## tetragonal MnRu2PtNi4 (P4/mmm), on the lattice of MnFe2PtNi4
DFT (LDA) results
density of states within about 0.2 eV of the Fermi energy: 1.342 states/eV per atom
near-EF spin polarization: 10.70 %
largest atomic spin magnetic moment: 1.542 Bohr magnetons
magnetocrystalline anisotropy energy (MAE, easy axis positive): 0.065 meV/atom
K_MCA (> 0 for an easy axis): 0.945 MJ/m³
M_orb for the most magnetic atomic species: 0.029 Bohr magnetons

## orthorhombic CoPd4In (Cmmm), on the lattice of AuPd4In
vdW-DF-cx results
density of states within about 0.2 eV of the Fermi energy: 1.097 states/eV per atom
near-EF spin polarization: -66.45 %
largest atomic spin magnetic moment: 1.945 Bohr magnetons

## Pd2AgCu2In (P-6m2)
HSE12s results
density of states within about 0.2 eV of the Fermi energy: 0.238 states/eV per atom

## cubic NbPtCu4 (F-43m), +3.6% biaxial strain in the (001) plane
DFT (LDA) results
density of states within about 0.2 eV of the Fermi energy: 0.608 states/eV per atom

## tetragonal Nb5Se4 (I4/m), +1% biaxial strain in the (110) plane
WC results
density of states within about 0.2 eV of the Fermi energy: 0.566 states/eV per atom

## rock-salt YSe (Fm-3m)
DFT (LDA) results
density of states within about 0.2 eV of the Fermi energy: 0.460 states/eV per atom
mean carrier speed at the Fermi energy: 9.125 10⁵ m/s

## orthorhombic PdSi2 (Pnnm)
DFT-r2SCAN results
density of states within about 0.2 eV of the Fermi energy: 0.284 states/eV per atom
energy relative to the C2/m phase: -54.20 meV/atom

## Ti2NbSb (P4/mmm)
MS-B86bl results
density of states within about 0.2 eV of the Fermi energy: 0.796 states/eV per atom
mean carrier speed at the Fermi energy: 3.173 10⁵ m/s